DFT results

| crystal | symmetry | system | method | remark | result |
|---|---|---|---|---|---|
| Fe in place of Ti paired with a vacancy of O at the head-to-tail 90° domain wall on (101) in tetragonal PbTiO3 | - | charge +1, defect at (0.5, 0.5, 0.5) and (0, 0.5, 0.5) of the non-polar parent's cell, one defect per 89 Å² of wall | r2SCAN on r2SCAN+rVV10 geometries | not checked against measurements; the periodic cell distorts the wall's potential step; uncorrected for its images' field, which can attract the wall; a lower bound | maximum cumulative energy rise as the domain wall passes the defect, easier direction 0.177 eV; E$_a$ for domain-wall motion past the defect (overall, hard direction) 0.313 eV |
| 2H-tungsten diselenide | P6$_3$/mmc | Pb substitutional on W (PbW) | DD-RSH-CAM | spin-orbit coupling matters here, and is left out; a charge may not be stable | (+/0) thermodynamic transition level above the valence band edge 0.04 eV; (+/0) thermodynamic transition level below the conduction band edge 1.47 eV |
| amorphous oxide with a metal composition of In:Ga:Zn = 3:1:2 | - | hydroxyl's O at interstitial H (charge +1) | DFT (r2SCAN) | such values missed their lab check; a learned potential made the glass; some sites aren't minima in HSE06; some sites include a lasting rearrangement of the glass | mean abs(C_Q) of ¹⁷O over 22 sites 5.37 MHz; lowest absolute value of C_Q(¹⁷O) across 22 sites 2.44 MHz; largest absolute ¹⁷O quadrupole coupling constant C_Q among 22 sites 6.91 MHz; site-to-site variation in the absolute ¹⁷O quadrupole coupling constant C_Q (1σ, 22 sites) 1.10 MHz; size of the quadrupole coupling C_Q of ¹⁷O (mean over the 3 sites where it's bonded to 2 In) 5.69 MHz; absolute value of C_Q(¹⁷O), averaged over the 7 sites with 2 In + 1 Zn coordination 5.42 MHz |
| amorphous In-Ga oxide (In:Ga = 1:1) | - | O atom (bonded to 2 In and 1 Ga; 3.76 Å from the defect) at an O vacancy (charge +2; the missing O was bonded to 2 In and 1 Ga; nearest metals In at 2.2 Å, In at 2.4 Å, Ga at 2.8 Å, Ga at 3.1 Å and Ga at 3.4 Å) | DFT (r2SCAN) | such values missed their lab check; a learned potential made the glass; includes a lasting rearrangement of the glass | electric quadrupole coupling constant C_Q of the O-17 nucleus 5.68 MHz; EFG asymmetry parameter η 0.53 |
| the gas-phase silylation WH2Cp2 + Si2H6 → WH(SiH3)Cp2 + SiH4 | - | - | transition-state theory with Eckart tunneling on ωB97M-V//ωB97X-D3(BJ) | not checked against measurements; a lower saddle may exist | log10 of the reaction efficiency k/k$_{coll}$ at 100 °C in the high-pressure limit -31.1; log10 of the reaction efficiency k/k$_{coll}$ at 200 °C in the high-pressure limit -25.6; log10 of the reaction efficiency k/k$_{coll}$ at 300 °C in the high-pressure limit -21.9; log10 of the reaction efficiency k/k$_{coll}$ at 400 °C in the high-pressure limit -19.4 |
| amorphous InGaZnO$_4$ cooled from the melt at 270 K/ps | - | O atom (bonded to 1 In, 1 Ga and 1 Zn; 3.27 Å from the defect) at an O vacancy holding two H (charge +2; as one H on metal and a hydroxyl; the missing O was bonded to 2 Ga and 1 Zn; nearest metals Ga at 1.8 Å, Zn at 1.9 Å, Ga at 2.4 Å, In at 2.8 Å and Zn at 3.6 Å) | DFT (r2SCAN) | such values missed their lab check; a learned potential made the glass; includes a lasting rearrangement of the glass | electric quadrupole coupling constant C_Q of the O-17 nucleus 4.54 MHz; EFG asymmetry parameter η 0.67 |
| Si (silicon) | Fd-3m | (111) cleavage through a layer of substitutional In on Si sites, In coverage 1.95 atoms nm⁻² or 1 per 4 primitive 1×1 cells, no net cell charge, cleavage through a 2.36 Å interlayer gap | HSE06 on r2SCAN geometries | not checked against measurements; may depend on the slab's thickness; less certain, as the guest may lift the face's reconstruction | change in relaxed cleavage energy per indium atom (energy of segregation from the crystal to the cleaved surface, negative means embrittlement) -1.81 eV; relative shift of the relaxed separation work from the pure-crystal value -18.5 %; Griffith work of fracture after relaxation (both fracture surfaces together) 2.49 J/m2 |
| FSG (SiOF) with 7 at.% F (modeled as Si$_{36}$F$_8$O$_{68}$) | - | reaction Si-O + HF → Si-F + H-O of one molecule with one Si-O bond, one 1.62 Å Si-O bond singled out for a low TS, attacked Si center bearing 1 F and 3 O, outgoing O attached to 2 Si with its other bond 122° from the one that breaks | r2SCAN+rVV10 | the glass is a bond-switching model; the attacked bond doesn't fully break | ZPE(TS) − ZPE(free gas) − ZPE(empty glass) 0.00 eV; ΔZPE of reaction (vs. free molecule + bare glass) 0.09 eV |
| (101)-oriented α-cristobalite SiO$_2$ with a single-silanol surface concentration of 4.9 × 10¹⁴ cm⁻² | - | O atom (in Cl3H2HfO3Zr; bonded to Zr and Hf) of the adsorbed product of the step Hf-O-H* + ZrCl4 → Hf-O-ZrCl3* + HCl (earlier: HfCl4 binds at O-H and loses Cl as HCl, then H2O replaces the grafted group's Cl with OH, releasing HCl (three times)), surface coverage 0.61 nm⁻² | HSE06 ΔSCF on r2SCAN+rVV10 geometries | its lab check passed, but had no case like this; the product may have lower forms | O 1s binding energy (referenced to the vacuum level of the adsorbate-free surface, calibrated to one measured line) 536.43 eV; XPS chemical shift of O 1s from the substrate component -1.52 eV |
| cleavage of the Si–Si bond in the Si cluster model SiH$_2$(OH)-SiH$_3$ by aqueous F⁻ | - | associative pathway, 3 additional explicit waters, etchant concentration 1 mol/L | LC-ωPBE-D3(BJ)/SMD//B3LYP-D4 | this method missed its lab check; in ωB97M-V/SMD it lies below a neighboring minimum, so is no barrier from that side | Gibbs free energy of TS3 (H transfer) relative to the separated reactants at 25 °C 65.0 kJ mol⁻¹ |
| Mo(110) surface with a 1/2 ML (2×1) oxygen overlayer in threefold sites | - | F atom (bonded to B; one of 2 alike) of intact adsorbed BF3, surface coverage 0.89 nm⁻² | r2SCAN on r2SCAN+rVV10 geometries | - | Bader charge on F in the ground state -0.83 e; F Bader charge (core-hole state, incl. hole charge) -0.01 e; extra electrons in the adsorbate's Bader volumes with the core hole relative to the ground state (overestimate of charge transfer) 0.19 |
| an intermediate of the gas-phase silylation Ru(MeCp)2 + SiH4 → Ru(MeCp)(SiH3) + MeCpH | - | singlet, whose only reacting bonds are the old Ru-C and the new Ru-Si; MeCpH: 1-methylcyclopentadiene | PBE0-D3(BJ)//ωB97X-D3(BJ) | not checked against measurements | ΔH_298 with respect to the isolated reactants 99.0 kJ mol⁻¹ |
| N on O's site with added F near the interface of amorphous SiO$_2$ on amorphous InGaZnO$_4$ (model 2) | - | 1.5 angstroms inside the InGaZnO$_4$ (amorphous) from interface 1 | HISS | one site in one model; an unsure charge correction; includes a wider rearrangement of the stack; not checked against measurements | energy required to remove the F atom to a free neutral atom at fixed defect charge +3 3.50 eV |
| HfBr$_4$ adsorbed on the hydrogen-terminated Si$_{0.5}$Ge$_{0.5}$(100) surface with a (2×1) dimer reconstruction and a single H on each dimer atom | - | adsorbed without dissociation, 0.82/nm² | r2SCAN+rVV10 | one random arrangement of the alloy | energy cost of deforming the surface to its adsorbed geometry 0.04 eV; molecular deformation energy on adsorption 0.14 eV; interaction energy of the strained adsorbate and surface in the distortion/interaction analysis -0.71 eV; E$_{ads}$,nl (nonlocal dispersion part of the adsorption energy) -0.39 eV; zero-point vibrational energy difference upon adsorption 0.01 eV; top harmonic vibrational wavenumber of the adsorbate 265 cm-1 |
| gas-phase oxidative addition MoCp(CO)(NO) + SiH2Cl2 → Mo(SiH2Cl)CpCl(CO)(NO) | - | - | ωB97M-V//ωB97X-D3(BJ) (ωB97X-V for some structures) | this method missed its lab check on activation energies | H(TS) − H(separated reactants) at 298 K on the singlet (S = 0) surface -64.7 kJ mol⁻¹ |
| one molybdenum atom on an unsupported 1H-MoS$_2$ monolayer with a pair of sulfur vacancies stacked directly above one another in the two faces | - | adsorption geometry, 79-atom sheet under periodic boundary conditions | r2SCAN+rVV10 | - | absolute HOMO level on the vacuum scale, atom side -5.34 eV; ε$_{LUMO}$ relative to E$_{vac}$ on the atom's side -4.54 eV |